DFT results

compound; case; theory; remark; result
α-cristobalite SiO₂(101) slab bearing 4.9 NH₂ per square nanometer of surface; gain peak (mostly the scissor of NH2 bonded to Si) in the infrared difference spectrum (after less before, reacting groups only, field normal to the surface, 20 cm-1 line width) of the step N-H* + HfCl4 → N-HfCl3* + HCl, 1.6 nm² cell; r2SCAN+rVV10; "such values missed their lab check in r2SCAN+rVV10; one of several forms of this termination; the product may have lower forms"; ν̃_harm 1582 1/cm
H–Si(100)(2×1) with one Si–H bond per dimer atom; "band of the Hf-N stretch of N bonded to two C and Hf (mixed with the rock of CH3 bonded to C; skeletal bend at N bonded to two C and Hf; 3 modes per cell) at the reacting site after the step Si-H* + Hf(NEtMe)4 → Si-Hf(NEtMe)3* + HNEtMe, 1.2 nm² cell"; rev-vdW-DF2; the product may have lower forms; intensity-weighted mean harmonic frequency 565 1/cm